We ran DFT-LDA on the neutral V_Sb defect in CsSnSb (cesium tin antimonide) (space group C2/m, monoclinic) (36-site supercell, all Δμ = 0 relative to the elemental phases) (remark: doubtful: it includes the strain energy of another functional's geometry) and found that its formation energy is 0.89 eV. When the neutral V_B defect in RaB₂PbO₆ (space group R3̄, rhombohedral) (30-site supercell, all Δμ = 0 relative to the elemental phases) is calculated with HSE06 hybrid DFT (remark: doubtful: it includes the strain energy of another functional's geometry), the formation energy is 11.07 eV. When a neutral Ga vacancy (9-fold site) in Sr3Ga3Al2 (space group P21/m) (32-atom cell, from the pure elements) is calculated with r²SCAN+SOC (remark: doubtful: it includes the strain energy of another functional's geometry), the formation energy is 1.47 eV. We ran r2SCAN meta-GGA on a neutral Ni vacancy in Rb2Co2NiS4 (space group Fmmm) (36-atom cell, from the pure elements) and found that its formation energy is 1.68 eV.